Computed values

With PBE, we obtain for NbTi$_{2}$W$_{3}$N$_{6}$ (space group P3m1, no. 156) (external pressure of 2.5 GPa) a density of electronic states g(E) within roughly 0.4 eV on either side of the Fermi level of 0.405 states/eV per atom.

With PBE+U, we obtain for SrV2GeO6 (space group Cc) a maximum local spin moment of 1.950 Bohr magnetons.